Simulation summary

DD-PBE0 on HSE06 geometries gives a palladium substitutional on gallium (PdGa) in zinc-blende GaAs (charge 0, spin 3/2, about Td symmetry, nucleus: As with 4 Ga at 2.45 to 2.46 Å, 10.12 Å from the atom with the most spin, mean of 12 alike) (remark: the ground state is unsure) a quadrupole coupling eQVzz/h of ⁷⁵As of 1.25 MHz and a net spin on the atom (in its Voronoi cell) of 0.009 electrons.